Computed values

Task: estimate the r2SCAN+U result for NdAc3Fe4O12 (space group P42/mmc) (remark: 4f moments left out).
Answer: magnetic moment per atom 0.00 μ_B/atom

Q: What does PBE give for tetragonal As2 Au1 Fe1 K1 (space group No. 119)?
A: The magnetic moment per atom is 0.00 μ_B/atom.

Task: estimate the PBE result for PbS (space group Ima2).
Answer: magnetic moment per atom 0.00 μ_B/atom

Q: What does r2SCAN+U+rVV10 give for NiCo(OH)6 (space group P1)?
A: The magnetic moment per atom is 0.00 μ_B/atom.

Q: What does PBE give for orthorhombic Te6 U1 Y2 (space group No. 71)?
A: The magnetic moment per atom is 0.00 μ_B/atom.

Task: estimate the r2SCAN+rVV10 result for cubic Cs3 P1 S4 (space group No. 217).
Answer: magnetic moment per atom 0.00 μ_B/atom

Q: What does r2SCAN give for hexagonal Co3 Ni3 Re1 W1 (space group No. 187)?
A: The magnetic moment per atom is 0.00 μ_B/atom.

Q: What does r2SCAN+rVV10 give for monoclinic Cr1 Mn2 N5 Ti2 (space group No. 8)?
A: The magnetic moment per atom is 0.00 μ_B/atom.

Q: What does r2SCAN give for Li4Se3S (space group Pmn21)?
A: The magnetic moment per atom is 0.00 μ_B/atom.

Task: estimate the r2SCAN result for monoclinic Ba2 Na3 Se8 V2 (space group No. 3).
Answer: magnetic moment per atom 0.07 μ_B/atom

Task: estimate the PBE result for hexagonal As1 Ge3 La5 (space group No. 193).
Answer: magnetic moment per atom 0.00 μ_B/atom

Q: What does r2SCAN give for rhombohedral B2 Ca2 Ni7 Zn1 (space group No. 166)?
A: The magnetic moment per atom is 0.00 μ_B/atom.

Q: What does r2SCAN give for orthorhombic Ni1 O6 Pd1 Pt2 (space group No. 65)?
A: The magnetic moment per atom is 0.00 μ_B/atom.

Task: estimate the PBE result for Mg2TeS (space group Cmmm).
Answer: magnetic moment per atom 0.00 μ_B/atom

Q: What does PBE give for orthorhombic Pd1 Si1 U1 (space group No. 62)?
A: The magnetic moment per atom is 0.68 μ_B/atom.

Task: estimate the r2SCAN+rVV10 result for tetragonal ordered GdCu2Ge0.5Si1.5 (space group No. 123) (remark: the magnetic order is undecided).
Answer: magnetic moment per atom 1.41 μ_B/atom